tetragonal ordered Ta0.125Nb0.875 (space group I4/mmm), neutral point defect N(i), supercell of 32 atoms
functional: r2SCAN+rVV10+SOC
electronic density of states near the Fermi level (within about 0.4 eV): 1.181 states/eV per atom

cubic La6C2BiSb (space group Fm-3m)
functional: SOGGA
E_form: -0.53 eV atom⁻¹

(11-20) rhombohedral Ba2MgAu surface (space group R3m), thickness t = 19.0 Å
functional: PBEsol
WF: 2.78 eV

Ti2MoAl, (110)-oriented film, thickness ≈ 14 Å, Ta substituted for the outermost Ti
functional: PBEsol
theoretical bandgap energy: 0.00 eV

monoclinic Ga6Al2P4Sb3As (space group Cm)
functional: PET-OMat-S (machine-learned potential)
atomic volume: 24.3 A^3/atom

orthorhombic RbAsO2 (space group Pbcm), neutral point defect V(As), supercell of 32 atoms
functional: PBE0
theoretical widest DOS gap near the Fermi level E_F: 3.796 eV
theoretical energy gap between occupied and unoccupied states: 3.796 eV
total spin magnetic moment of the cell: 1 μB
largest on-site spin moment: 0.400 μB

(110) tetragonal ordered PbS0.2Se0.8 surface (space group I4/m), thickness t = 13.6 Å
functional: HSE06
theoretical bandgap energy: 1.52 eV

B4NP2As (space group Cm), Zn substituting for B (next to 3 As and 1 P), 1 in 16
functional: HSE06
electronic density of states near the Fermi level (within about 0.4 eV): 0.022 states/eV per atom

SrMoF6 (space group P312), neutral Li interstitial, 24-atom cell, from the pure elements
functional: r2SCAN+D3(BJ)-ATM
E_form: -3.10 eV

(010) monoclinic Pb3Sn2S2Te3 surface (space group Cm), thickness t = 4.4 Å
functional: HSE06
ionisation energy: 4.95 eV

permingeatite (Cu3SbSe4), point defect Hg(Cu) (site 2 of 2), site fraction 1/12
functional: vdW-DF-cx
electronic density of states near the Fermi level (within about 0.4 eV): 0.383 states/eV per atom

MgIn2Po4 (space group I-4), Cd substituting for Mg, 1 in 5
functional: r2SCAN+SOC
remark: doubtful: it includes the strain energy of another functional's geometry
ΔE_sub: 0.66 eV